Simulation summary

r²SCAN run on Y2Ni2Ga3 in C2/m finished: formation enthalpy = -0.62 eV per atom